Calculated properties

Formula	Symmetry	Functional	Eg(r2SCAN)/⟨me*⟩ [eV/mₑ]
Ag2SiTe2S	Cmc21	r2SCAN+rVV10	4.05
Ag2GeTe2S	Cmc21	r2SCAN+rVV10	1.91